Crystal, Case, Theory, Remark, "Log10 of the equilibrium fractional coverage by the intact molecule, ignoring reactions (400 °C)"
bare Ru(0001), "MoCl5 adsorbed on a full inhibitor layer of trimethoxy(propyl)silane (bound by Si(nPr)(OMe)3 → SiC6H15O3* + ½ H2; 1.9 per nm²), 1.57 nm² cell, gas at 10 Pa", transition-state theory on optB88-vdW//r2SCAN+rVV10, "not checked against measurements; its electronic state is in doubt; the inhibitors move aside, over an unknown barrier; with estimated vibrations", 0.0